First-principles data

Formula	Symmetry	System	Theory	Remark	Result
(011) orthorhombic vanadium sesquioxide surface	Iba2	terminated by VO2 over V2O2, from the bulk band edges	hybrid DFT (HSE06)	-	ionization energy 5.13 eV
orthorhombic hafnium oxide	Pca21	Mg(Hf)-Sc(Hf) complex	hybrid DFT (HSE06)	shallow levels aren't counted	most negative thermodynamically stable charge state -3 e
orthorhombic dicalcium aluminate	Fmmm	H(i)	DD-RSH-CAM	-	transition level (+1/−1) above Ev 4.41 eV; transition level (+1/−1) below Ec 2.55 eV
hexagonal lanthanum oxide	P-3m1	Si(La)-V(La) complex	hybrid DFT (HSE06)	the host may rearrange around Si_La–v_La(-4); Si_La–v_La(-4) may not be converged; Si_La–v_La can rearrange into a lower defect	binding energy for Si(La)′ + V(La)′′′ -> (Si(La)–V(La))′′′′ (> 0 is attractive) 0.27 eV